Computed values

With RPBE//r2SCAN+rVV10, we obtain for the etch step (*Ge)3GeF + HCl(g) → (*Ge)2GeClF + *GeH (HCl breaking the Ge-Ge back bond) on Ge(111) capped by a monolayer of F, one on each topmost Ge (lateral cell area of 1.25 nm²) (remark: not checked against measurements) an adsorption energy before reaction (negative if bound) of 0.23 eV and a reaction energy (from the separated reactants to the product) of 0.93 eV. Calculations on a pair made of nitrogen at the oxygen position and yttrium at the titanium position in anatase (TiO2) (charge +1, spin 1/2, about Cs symmetry, nucleus: Ti with 5 O at 1.84 to 2.12 Å and 1 N at 1.98 Å, 1.98 Å from the atom with the most spin) with HSE06 yield a net p spin on the atom (in its PAW sphere) of -0.002 electrons and a net d spin on the atom (in its PAW sphere) of -0.025 electrons. With HISS, we obtain for interstitial oxygen in amorphous InGaZnO4 quenched at 3 K/ps (at a site where it rests at charge 0 as a peroxide ion, with O bonded to In at 2.19 Å, In at 2.22 Å, Zn at 2.26 Å, and O bonded to Ga at 2.10 Å, Zn at 2.11 Å, Fermi level at the conduction band minimum, against ½O2) (remark: a learned potential made the glass; not checked against measurements, and a related check on crystals missed; one site in one model) a formation energy (charge -2) of -2.44 eV. With r2SCAN+rVV10, we obtain for tetragonal P42/nmc Hf0.5Zr0.5O2 with Tm substituting 12.5% of the cation sites and charge-compensating vacancies on 3.12% of the O sites (relaxed lattice parameters and positions (zero stress), one Hf14Zr14Tm4O62 SQS, no configurational averaging) (remark: the tetragonal cell is distorted, and is tetragonal only on average) a density of 8.447 g/cm³ and an effective polar phonon frequency of 245 cm-1. Calculations on an O atom (neighbours Zn at 2.03 Å (which has 4 O), In at 2.10 Å (5 O), In at 2.11 Å (6 O), In at 2.17 Å (6 O); 3.94 Å from the defect) at an O vacancy with one H 2.7 Å away (charge -1; as H on metal; the missing O was bonded to 1 In and 3 Zn; the metals nearest to the vacant site are Zn at 1.6 Å, Zn at 1.8 Å, In at 2.0 Å, Zn at 2.2 Å and Zn at 3.1 Å) in amorphous In-Ga-Zn-O (In:Ga:Zn = 5:1:6) with LAK ΔSCF on r2SCAN geometries (remark: not checked against measurements; a learned potential made the glass; it may ionize in a larger cell; metals trap two of the electrons, and in HSE06 such forms are almost never as stable as charge +1; without the cell's charged background, about 0.2 eV higher per unit of positive charge) yield a core-level O 1s binding-energy shift (relative to its element's mean in the defect-free film) of -0.13 eV. Calculations on a pair made of hafnium at the silicon position and phosphorus at the silicon position in alpha-quartz SiO2 [P3221] (charge 0, spin 1/2, about C1 symmetry, nucleus: O with 1 P at 1.60 Å and 1 Si at 1.64 Å, 1.6 Å from the atom with the most spin) with HSE06 (remark: this charge is never the stable one) yield an isotropic ¹⁷O hyperfine coupling a of -43.2 MHz, an axial ¹⁷O hyperfine coupling b (A∥ = a + 2b) of -5.63 MHz, a quadrupole coupling eQVzz/h of ¹⁷O of -7.44 MHz, a field-gradient asymmetry η of 0.13, a net spin on the atom (in its Voronoi cell) of 0.036 electrons and a net s spin on the atom (in its PAW sphere) of 0.005 electrons. Calculations on the band of the bend of OH bonded to Mo and two Zr (the lower in wavenumber of 2 such; one mode per cell) at the reacting site after the step O-H* + MoO2Cl2 → O-MoO2Cl* + HCl on hydroxylated monoclinic ZrO2(001) slab carrying 7.5 bridging OH groups per square nanometer (lateral cell size 1.1 nm²) with PBEsol (remark: not checked against measurements; the product may have lower forms; less sure, as it couples to atoms that were held; rough, from few k-points) yield an infrared intensity (per cell, summed over both in-plane directions) of 390 km/mol. With HSE06 ΔSCF on r2SCAN+rVV10 geometries, we obtain for a surface Hf atom (bonded to 6 O, and to Cl of the adsorbate; 1.1 Å below the adsorbate-free surface's top heavy atom; Hf-O 2.04 to 2.22 Å, Hf-adsorbate Cl 2.73 Å) beside intact adsorbed SiCl4 on hydroxyl-covered monoclinic HfO2(001) with a bridging OH density of 7.6 × 10¹⁴ cm⁻² (at a coverage of 0.95/nm²) (remark: its lab check passed, but had no case like this; its calibration, in a metal, may not carry over; less sure for a transition metal in a compound) a core-level Hf 4f7/2 binding energy (from the vacuum level of the adsorbate-free surface, calibrated to one measured line) of 21.91 eV.